Simulation summary

[rev-vdW-DF2//r2SCAN+rVV10] clean Mo(110), reaction [C5H7O2]* + MoF6 → F* + [C5H7O2]MoF5* at a full inhibitor layer of acetylacetone (enol) (bound by Hacac → C5H7O2* + ½ H2; 3.3 per nm²), 1.54 nm² cell (remark: not checked against measurements): energy of the transition state with respect to the separated reactants = 1.55 eV, final-state energy with products adsorbed, relative to reactants at infinite separation = -0.47 eV
[transition-state theory on rev-vdW-DF2//r2SCAN+rVV10] clean Cu(111), reaction Ru(tmm)(CO)3 → Ru(tmm)(CO)2* + CO* (Ru(tmm)(CO)3 = tricarbonyl(trimethylenemethane)ruthenium) at a full inhibitor layer of thiophene (bound by thiophene → C4H3S* + ½ H2; 4.7 per nm²), less one molecule per cell,, 1.48 nm² cell, gas at 10 Pa (remark: not checked against measurements; from a constrained structure, not a true saddle; the inhibitors move aside, over an unknown barrier; with estimated vibrations): log10 of the first-order rate constant for reaction of the adsorbed species, in s⁻¹, at 250 °C = -9.8
[optB88-vdW//r2SCAN+rVV10] chlorinated m-HfO2(-111) (2.3 terminal Cl/nm², 6.9 bridging Cl/nm²), reaction Cl* + MoO2Cl2 → MoO2Cl3* (bound by one of its O in the place of that Cl), 1.31 nm² cell (remark: r2SCAN+rVV10 missed its lab check on barriers; includes the strain of a crowded layer): reaction barrier from the adsorbed state = 0.66 eV, energy of the transition state with respect to the separated reactants = 0.14 eV
[optB88-vdW//r2SCAN+rVV10] amorphous SiO2 film surface with an areal OH density of 4.1/nm², dicarbonyl(cyclopentadienyl)cobalt adsorbed on a full inhibitor layer of bis(dimethylamino)dimethylsilane (bound by SiMe2(NMe2)2 + H* → SiC4H12N* + C2H7N; 2.1 per nm²), 1.45 nm² cell (remark: not checked against measurements; one patch of a glass that a learned potential made; the slab has a lower form): molecular adsorption energy, E(surface + molecule) − E(surface) − E(molecule) = -0.85 eV
[transition-state theory on rev-vdW-DF2//r2SCAN+rVV10] amorphous RuO2 film on Ru(0001) bearing 3.8 OH/nm² (model of the native oxide on Ru), reaction O-H* + HfCl4 → O-HfCl3* + HCl at a full inhibitor layer of butanethiol (bound by BuSH + OH* → C4H9S* + H2O; 3.8 per nm²), less one molecule per cell,, 1.57 nm² cell, gas at 10 Pa (remark: not checked against measurements; its electronic state is in doubt; one patch of a glass that a learned potential made; the reference layer relaxed to a lower form; with estimated vibrations): log10 of the net rate per site in s⁻¹ at 150 °C, ignoring competing reactions = 1.9, log10 of the net rate per site in s⁻¹ at 250 °C, ignoring competing reactions = 2.2, log10 of the net rate per site in s⁻¹ at 350 °C, ignoring competing reactions = 1.6
[rev-vdW-DF2//r2SCAN+rVV10] a-Si3N4 with 4.3 NH2/nm² and 4.3 NH/nm², reaction [C8H17O3P]H* + Ru(EtCp)2 → [C8H17O3P]Ru(EtCp)* + EtCpH (Ru(EtCp)2 = bis(ethylcyclopentadienyl)ruthenium) at a full inhibitor layer of octylphosphonic acid (bound by OctPO3H2 + NH2* → PC8H18O3* + NH3; 4.3 per nm²), 1.16 nm² cell (remark: not checked against measurements; from a constrained structure, not a true saddle; its edge-sharing tetrahedra may be unusually reactive; one patch of a glass that a learned potential made; the slab has a lower form): energy of the transition state with respect to the separated reactants = 7.48 eV, reaction barrier from the adsorbed state = 8.02 eV
[r2SCAN+rVV10] pristine TiN(100), Mo(CO)6 adsorbed on a full inhibitor layer of 1-hexyne (bound by BuCCH → C6H9* + ½ H2; 5.6 per nm²), 1.78 nm² cell (remark: not checked against measurements; its electronic state is in doubt): molecular adsorption energy, E(surface + molecule) − E(surface) − E(molecule) = -0.34 eV
[r2SCAN+rVV10] clean Pt(111), reaction Hf(NMe2)4 → Hf(NMe2)3* + NMe2* (Hf(NMe2)4 = tetrakis(dimethylamido)hafnium) at a full inhibitor layer of acetic acid (bound by AcOH → C2H3O2* + ½ H2; 7.2 per nm²), 1.67 nm² cell (remark: not checked against measurements; a surface atom is drawn up, over an unknown barrier; from a constrained structure, not a true saddle; the inhibitors move aside, over an unknown barrier): energy of the transition state with respect to the separated reactants = 2.09 eV, reaction barrier from the adsorbed state = 2.66 eV, change in transition-state energy due to the inhibitor (inhibited − uninhibited, most favorable site on each) = 5.47 eV
[rev-vdW-DF2//r2SCAN+rVV10] amorphous Al2O3 film surface with an areal OH density of 7.2/nm², reaction O-H* + SiMe2(NMe2)2 → O-SiMe2(NMe2)* + HNMe2 (SiMe2(NMe2)2 = bis(dimethylamino)dimethylsilane), 1.11 nm² cell (remark: not checked against measurements; one patch of a glass that a learned potential made; the slab has a lower form): final-state energy with products adsorbed, relative to reactants at infinite separation = -1.29 eV, desorption energy of the gaseous by-product = 0.39 eV
[r2SCAN+rVV10] wurtzite CoO(0001) with 5.7 bridging OH per nm² (a model of cobalt's native oxide), reaction O-H* + SiMe2(NMe2)2 → O-SiMe2(NMe2)* + HNMe2 (SiMe2(NMe2)2 = bis(dimethylamino)dimethylsilane), 1.40 nm² cell (remark: this method missed its lab check on barriers; a lower path may exist; includes a rearrangement of the surface): reaction barrier from the adsorbed state = 1.13 eV
[transition-state theory on optB88-vdW//r2SCAN+rVV10] bare W(110), reaction MoO2Br2 → MoO2Br* + Br* at a full inhibitor layer of aniline (bound by aniline → C6H6N* + ½ H2; 2.7 per nm²), less one molecule per cell,, 1.48 nm² cell, gas at 10 Pa (remark: not checked against measurements; the product can fall back, so it assumes a further step that takes 1 s; with estimated vibrations): log10 of the net rate per site in s⁻¹ at 250 °C, ignoring competing reactions = -1.4, log10 of the net rate per site in s⁻¹ at 400 °C, ignoring competing reactions = -0.9, log10 of the net rate per site in s⁻¹ at 550 °C, ignoring competing reactions = -0.6
[transition-state theory on r2SCAN+rVV10] clean Ru(0001), tris(acetylacetonato)ruthenium adsorbed on a full inhibitor layer of acetic acid (bound by AcOH → C2H3O2* + ½ H2; 7.6 per nm²), less one molecule per cell,, 1.57 nm² cell, gas at 10 Pa (remark: not checked against measurements; with estimated vibrations): log₁₀ of the equilibrium fractional surface coverage of the undissociated molecule at 250 °C, reactions excluded = -5.8
[transition-state theory on optB88-vdW//r2SCAN+rVV10] amorphous MoO3 with 4.1 OH/nm² (model of the native oxide on Mo), reaction O-H* + Ru(EtCp)2 → O-Ru(EtCp)* + EtCpH (Ru(EtCp)2 = bis(ethylcyclopentadienyl)ruthenium) at a full inhibitor layer of 3-hexyne (bound by hexyne + H* → C6H11*; 2.7 per nm²), less one molecule per cell,, 1.46 nm² cell, gas at 10 Pa (remark: not checked against measurements; an unconfirmed saddle; one patch of a glass that a learned potential made; with estimated vibrations): log10 of the first-order rate constant for reaction of the adsorbed species, in s⁻¹, at 250 °C = -5.0
[transition-state theory on rev-vdW-DF2//r2SCAN+rVV10] hydroxylated monoclinic ZrO2(-111), with 4.5 bridging OH per nm², MoCl5 adsorbed on a full inhibitor layer of ethanol (bound by EtOH + OH* → C2H5O* + H2O; 4.5 per nm²), less one molecule per cell,, 1.33 nm² cell, gas at 10 Pa (remark: not checked against measurements; with estimated vibrations): log₁₀ of the equilibrium fractional surface coverage of the undissociated molecule at 400 °C, reactions excluded = -3.5
[optB88-vdW//r2SCAN+rVV10] adsorbate-free (111) surface of CoSi2 whose outermost trilayer is Si-Co-Si, reaction [C5H14NSi]* + Ru(tmm)(CO)3 → [C5H14NSi]Ru(tmm)(CO)2* + CO (Ru(tmm)(CO)3 = tricarbonyl(trimethylenemethane)ruthenium) at a full inhibitor layer of (dimethylamino)trimethylsilane (bound by SiMe3(NMe2) → SiC5H14N* + H*; 2.7 per nm²), 1.10 nm² cell (remark: not checked against measurements; from a constrained structure, not a true saddle): energy of the transition state with respect to the separated reactants = 2.79 eV, reaction barrier from the adsorbed state = 3.45 eV
[optB88-vdW//r2SCAN+rVV10] pristine NiAl(110), reaction MoO2Cl2 → MoO2Cl* + Cl* at a full inhibitor layer of aniline (bound by aniline → C6H6N* + ½ H2; 4.3 per nm²), 0.92 nm² cell (remark: not checked against measurements; from a constrained structure, not a true saddle; the inhibitors move aside, over an unknown barrier; the top may be a constrained point on the way into the layer): energy of the transition state with respect to the separated reactants = 1.15 eV, change in transition-state energy due to the inhibitor (inhibited − uninhibited, most favorable site on each) = 3.45 eV